DFT results

| crystal | symmetry | theory | result | experiment |
|---|---|---|---|---|
| ScB<sub>2</sub>C<sub>2</sub> | Pbcn | r²SCAN | density 3.05 g/cm³; energy above competing phases 90 meV/atom; cohesive energy 6.78 eV/atom; states at Fermi level 0.26 per eV per atom | ScB2C2 (Pbam): density 3.35 g/cm³ (from unit cell) |
| strontium metaniobate | Pbcn | r²SCAN+rVV10 | density 5.14 g/cm³; energy above competing phases 15 meV/atom; cohesive energy 6.78 eV/atom | SrNb2O6 (monoclinic, P21/c): density 5.11 g/cm³ (298 K) |
| PbInNbS<sub>2</sub> | R3m | GGA-PBEsol | density 7.19 g/cm³; states at Fermi level 0.27 per eV per atom | - |
| molybdenum ditelluride | C2/m | GGA-PBEsol | density 7.64 g/cm³; states at Fermi level 0.33 per eV per atom | MoTe2 (hexagonal, P63/mmc): density 7.7 g/cm³ (298 K) |
| LiNiRuGe | Pnma | GGA-PBEsol | density 8.46 g/cm³; states at Fermi level 0.39 per eV per atom | - |
| Hf<sub>2</sub>CS MAX phase | P6<sub>3</sub>/mmc | r²SCAN | density 11.20 g/cm³; cohesive energy 7.31 eV/atom; states at Fermi level 0.14 per eV per atom | - |
| Li<sub>2</sub>AgGa<sub>3</sub> | I4<sub>1</sub>/amd | r²SCAN | density 5.78 g/cm³; energy above competing phases 79 meV/atom; cohesive energy 2.62 eV/atom; states at Fermi level 0.23 per eV per atom | - |
| Cd(NO<sub>3</sub>)Cl | P2<sub>1</sub> | r²SCAN+rVV10 | density 3.92 g/cm³; cohesive energy 3.46 eV/atom | - |
| NbSeS<sub>3</sub> | P-1 | r²SCAN+rVV10 | density 3.96 g/cm³; energy above competing phases 53 meV/atom; cohesive energy 4.47 eV/atom | - |
| Li6ZnTe4 | P63mc | r²SCAN+rVV10 | density 4.00 g/cm³; cohesive energy 2.95 eV/atom | - |
| Hg2SO4 | C2/c | r²SCAN+D4 | density 6.77 g/cm³ | - |
| Y<sub>2</sub>CI<sub>2</sub> | R-3m | r²SCAN+rVV10 | density 5.47 g/cm³; energy above competing phases -7 meV/atom; cohesive energy 5.07 eV/atom | - |
| Cr<sub>2</sub>SeS<sub>2</sub> | P-1 | r²SCAN | density 4.51 g/cm³; energy above competing phases 8 meV/atom; cohesive energy 4.05 eV/atom | - |
| CsClF | I4/mmm | rev-vdW-DF2 | density 3.65 g/cm³ | - |
| BaSmMn2O6 | Imm2 | r²SCAN | density 7.00 g/cm³; states at Fermi level 0.13 per eV per atom | - |
| BiSBr | Pnma | r²SCAN+rVV10 | density 6.10 g/cm³; energy above competing phases 16 meV/atom; cohesive energy 3.01 eV/atom | density 6.83 g/cm³ (298 K, X-ray) |
| Si<sub>2</sub>ClF<sub>3</sub> | Cm | r²SCAN+rVV10 | density 2.14 g/cm³; energy above competing phases 189 meV/atom; cohesive energy 4.52 eV/atom | - |
| Rh<sub>3</sub>H<sub>8</sub> | I4/mmm | r²SCAN | density 7.17 g/cm³; energy above competing phases -31 meV/atom; cohesive energy 3.21 eV/atom; states at Fermi level 0.13 per eV per atom | - |
| TaIBr2F6 | C2 | r²SCAN+D4 | density 4.08 g/cm³; energy above competing phases 15 meV/atom | - |
| Sc2ZrO5 | P-1 | DFT-LDA | density 4.81 g/cm³ | - |
| sodium nitrite | Imm2 | r²SCAN | density 2.23 g/cm³; cohesive energy 3.80 eV/atom | density 2.17 g/cm³ (293 K, from specific gravity) |
| CsPbCl<sub>2</sub>F | Amm2 | r²SCAN+rVV10 | density 4.71 g/cm³; energy above competing phases 72 meV/atom; cohesive energy 3.60 eV/atom | - |
| BaAu<sub>2</sub>Sb<sub>2</sub> | I4/mmm | r²SCAN | density 9.52 g/cm³; energy above competing phases 86 meV/atom; cohesive energy 3.38 eV/atom; states at Fermi level 0.39 per eV per atom | - |
| YScAu | Pnma | r²SCAN | density 7.70 g/cm³; energy above competing phases -22 meV/atom; cohesive energy 4.59 eV/atom; states at Fermi level 0.61 per eV per atom | - |